DFT results

baddeleyite-type hafnium oxide, Al_Hf-Ti_Hf associate, charge 0, spin 1/2, about C1 symmetry, nucleus: Hf with 7 O at 2.02 to 2.26 Å, 2.26 Å from the atom with the most spin | HSE06 hybrid DFT (remark: a lower, rearranged state exists; the isotropic part lacks core polarization) | ¹⁷⁷Hf A-tensor eigenvalue of smallest magnitude: -15.7 MHz | principal component of A(¹⁷⁷Hf) with the second-largest magnitude: -16.2 MHz | hafnium-177 hyperfine interaction tensor eigenvalue farthest from zero: -18.5 MHz